At the r²SCAN+rVV10 level, amorphous 81TiO2–19Bi2O3 (mol%) (remark: a learned potential made the glass) shows a density of 5.853 g/cm³, a Young's modulus of 87.5 GPa, a mean coordination of the cations of 5.69, a mean bond length of 2.078 Å and a formation energy of -2.76 eV/atom. At the r²SCAN with HSE06's shift level, amorphous Si70Li30 oxide (remark: a learned potential made the glass) shows a calculated Tauc gap of 7.01 eV and a refractive index at 633 nm of 1.507. At the r2SCAN level, amorphous Ni40W30B20P10 (remark: a learned potential made the glass) shows a density of 12.14 g/cm³, a mean coordination of 11.5, a mean bond length of 2.508 Å and a formation energy of -0.0784 eV/atom. According to r²SCAN with HSE06's shift, amorphous Si20Ge10Te40S30 (remark: a learned potential made the glass) has a refractive index at 1550 nm of 2.904. According to r²SCAN+D3, amorphous As40Sb10Se50 (remark: a learned potential made the glass) has a formation energy of -0.0427 eV/atom. According to r2SCAN, amorphous Co86B14 (remark: a learned potential made the glass) has a density of 8.555 g/cm³, a mean coordination of 12.3, a mean bond length of 2.433 Å and a formation energy of 0.0678 eV/atom. At the r²SCAN with HSE06's shift level, amorphous Si50B25K25 oxide (remark: a learned potential made the glass) shows a calculated Tauc gap of 6.72 eV and a refractive index at 633 nm of 1.478. At the r²SCAN+rVV10 level, amorphous Ge21Te29S25Se25 (remark: a learned potential made the glass) shows a density of 4.267 g/cm³, a Young's modulus of 17.0 GPa, a mean coordination of 2.46, a mean bond length of 2.424 Å and a formation energy of -0.120 eV/atom. According to r²SCAN+rVV10, amorphous 65.2ZnO–12.4Ga2O3–22.5WO3 (mol%) (remark: a learned potential made the glass) has a density of 5.745 g/cm³, a Young's modulus of 66.6 GPa, a mean coordination of the cations of 4.46, a mean bond length of 1.929 Å and a formation energy of -1.87 eV/atom. At the r²SCAN with HSE06's shift level, amorphous Si20Ge14Se50S16 (remark: a learned potential made the glass; this method failed a lab check: Tauc gap, between like materials) shows a calculated Tauc gap of 2.07 eV. At the r²SCAN+rVV10 level, amorphous 60.8HfO2–13.9Nb2O5–12.7La2O3–12.7TiO2 (mol%) (remark: a learned potential made the glass) shows a density of 7.196 g/cm³, a Young's modulus of 116 GPa, a mean coordination of the cations of 6.42, a mean bond length of 2.171 Å and a formation energy of -3.52 eV/atom. At the r²SCAN with HSE06's shift level, amorphous 82.4TiO2–17.6Nb2O5 (mol%) (remark: a learned potential made the glass) shows a calculated Tauc gap of 4.13 eV and a refractive index at 633 nm of 2.312.